optB88-vdW on rev-vdW-DF2 geometries predicts that an ordered monolayer of the phosphonic acid C12H27O3P (R-PO(OH)2 → RPO3* + H2, R = dodecyl) on adsorbate-free Cu(100) surface (remark: not checked against measurements; a small difference, which magnifies errors) has a reaction energy per additional molecule as coverage goes from 3.94 to 4.51 nm⁻² (negative if favourable) of -0.5 eV and a reaction energy per additional molecule as coverage goes from 4.51 to 5.26 nm⁻² (negative if favourable) of 1.9 eV.
BEEF-vdW on rev-vdW-DF2 geometries predicts that an ordered monolayer of the amine C6H7N (R-NH2 → RNH2*, R = phenyl) on adsorbate-free W(110) surface (remark: not checked against measurements; a small difference, which magnifies errors) has a reaction energy per additional molecule as coverage goes from 3.54 to 4.04 nm⁻² (negative if favourable) of 1.0 eV and a reaction energy per additional molecule as coverage goes from 4.04 to 4.72 nm⁻² (negative if favourable) of -0.5 eV.
HSE06-D3(BJ)//r2SCAN+rVV10 predicts that an inhibitor layer of (dimethylamino)dimethyl(octyl)silane (bound by SiMe2(nOct)(NMe2) + H* → SiC10H23* + C2H7N) on methyl-terminated amorphous SiO2 with residual OH (2.8 Si-CH3 and 1.4 OH per nm²), a model of SiOCH (A = 1.45 nm² per cell) (remark: r2SCAN+rVV10 missed its lab check on layers' densities and losses; one more molecule would fit; one patch of a glass that a learned potential made; the slab may have a lower form) has a reaction energy per newly adsorbed molecule as the surface density rises from 0 to 0.7 molecules/nm² of -1.46 eV and a reaction energy per newly adsorbed molecule as the surface density rises from 0.7 to 1.4 molecules/nm² of -0.25 eV.
optB88-vdW//r2SCAN+rVV10 gives an inhibitor layer of butyl(dimethylamino)dimethylsilane (bound by SiMe2(nBu)(NMe2) → SiC8H20N* + ½ H2) on pristine TiN(100) (A = 1.78 nm² per cell) (remark: r2SCAN+rVV10 missed its lab check on layers' densities and losses; this layer may not form) a reaction energy per newly adsorbed molecule as the surface density rises from 0 to 0.6 molecules/nm² of -1.22 eV, a reaction energy per newly adsorbed molecule as the surface density rises from 0.6 to 1.1 molecules/nm² of -1.43 eV, a reaction energy per newly adsorbed molecule as the surface density rises from 1.1 to 1.7 molecules/nm² of -1.01 eV and a reaction energy per newly adsorbed molecule as the surface density rises from 1.7 to 2.2 molecules/nm² of -0.77 eV.
rev-vdW-DF2//r2SCAN+rVV10 predicts that an inhibitor layer of imidazole (bound by imidazole + OH* → C3H3N2* + H2O) on a-HfO2 with an OH site density of 6.7 sites/nm² (A = 1.19 nm² per cell) (remark: r2SCAN+rVV10 missed its lab check on layers' densities and losses; one patch of a glass that a learned potential made) has a reaction energy per newly adsorbed molecule as the surface density rises from 0 to 0.8 molecules/nm² of 0.12 eV, a reaction energy per newly adsorbed molecule as the surface density rises from 0.8 to 1.7 molecules/nm² of 0.49 eV and a reaction energy per newly adsorbed molecule as the surface density rises from 1.7 to 2.5 molecules/nm² of 0.02 eV.
optB88-vdW//r2SCAN+rVV10 gives an inhibitor layer of trimethoxy(phenyl)silane (bound by SiPh(OMe)3 → SiC9H13O3* + ½ H2) on Mo(110) (clean surface) (A = 1.54 nm² per cell) (remark: r2SCAN+rVV10 missed its lab check on layers' densities and losses) a reaction energy per newly adsorbed molecule as the surface density rises from 0 to 0.7 molecules/nm² of -3.69 eV, a reaction energy per newly adsorbed molecule as the surface density rises from 0.7 to 1.3 molecules/nm² of -3.29 eV and a reaction energy per newly adsorbed molecule as the surface density rises from 1.3 to 2 molecules/nm² of -1.13 eV.
rev-vdW-DF2 predicts that an ordered monolayer of the thiol C11H25NS (R-SH → RS* + H*, R = 11-aminoundecyl, H* on a surface anion) on bare α-Al2O3(0001) (remark: not checked against measurements; a small difference, which magnifies errors) has a reaction energy per additional molecule as coverage goes from 2.56 to 3.41 nm⁻² (negative if favourable) of -2.3 eV and a reaction energy per additional molecule as coverage goes from 3.41 to 5.11 nm⁻² (negative if favourable) of -2.3 eV.
optB88-vdW//r2SCAN+rVV10 predicts that an inhibitor layer of iodoethane (bound by EtI → C2H4* + I* + ½ H2) on Ru(0001) (clean surface) (A = 1.57 nm² per cell) (remark: r2SCAN+rVV10 missed its lab check on layers' densities and losses; the first product reacted further) has a reaction energy per newly adsorbed molecule as the surface density rises from 0 to 0.6 molecules/nm² of -2.70 eV, a reaction energy per newly adsorbed molecule as the surface density rises from 0.6 to 1.3 molecules/nm² of -2.59 eV, a reaction energy per newly adsorbed molecule as the surface density rises from 1.3 to 1.9 molecules/nm² of -2.53 eV, a reaction energy per newly adsorbed molecule as the surface density rises from 1.9 to 2.5 molecules/nm² of -2.57 eV and a reaction energy per newly adsorbed molecule as the surface density rises from 2.5 to 3.2 molecules/nm² of -0.64 eV.
rev-vdW-DF2//r2SCAN+rVV10 gives an inhibitor layer of ethanol (bound by EtOH → C2H5O* + H*, opening a bond of the surface) on amorphous Si3N4 with 4.3×10¹⁴ cm⁻² NH2 and 4.3×10¹⁴ cm⁻² NH (A = 1.16 nm² per cell) (remark: r2SCAN+rVV10 missed its lab check on layers' densities and losses; one more molecule would fit; one patch of a glass that a learned potential made; sensitive to the site; the slab has a lower form; this layer may not form) a reaction energy per newly adsorbed molecule as the surface density rises from 0.9 to 1.7 molecules/nm² of -1.32 eV and a reaction energy per newly adsorbed molecule as the surface density rises from 1.7 to 2.6 molecules/nm² of -0.81 eV.
rev-vdW-DF2 gives an ordered monolayer of the phosphonic acid C12H27O3P (R-PO(OH)2 → RPO3H* + H*, R = dodecyl, H* on a surface anion) on clean (-111) surface of monoclinic ZrO2 (remark: not checked against measurements; a small difference, which magnifies errors; at one density or more, a proton has passed between the heads, so the equation gives their average form; at one density or more, protons moved, so the layer isn't quite the equation's product) a reaction energy per additional molecule as coverage goes from 2.25 to 4.51 nm⁻² (negative if favourable) of -2.6 eV.
optB88-vdW on rev-vdW-DF2 geometries predicts that an ordered monolayer of the phosphonic acid C12H27O3P (R-PO(OH)2 → RPO3* + H2, R = dodecyl) on adsorbate-free Ta(110) surface (remark: not checked against measurements; a small difference, which magnifies errors) has a reaction energy per additional molecule as coverage goes from 3.72 to 4.35 nm⁻² (negative if favourable) of -4.3 eV and a reaction energy per additional molecule as coverage goes from 4.35 to 5.21 nm⁻² (negative if favourable) of -3.6 eV.